Within HSE06, Zn5S3SeTe [Imm2] is found to have a calculated energy band gap of 2.1 eV.

LiPtGa [P63/mmc] (cell parameters taken from ZrPtGa) was studied in HSE06, where its calculated energy band gap equals 0.0 eV.

RbGaBr3 [C2/m] was studied in DD-RSH-CAM, where its calculated energy band gap equals 5.8 eV.

Within mBEEF, As3PTe6 [Cm] is found to have a calculated energy band gap of 0.4 eV.